Ga2TeSe2 [I41md, No. 109] by r2SCAN → bulk modulus B 26 GPa
CsBa2Cr2F11 [I4/mmm] by r²SCAN+U → G-modulus 17 GPa, modulus of elasticity in tension 45 GPa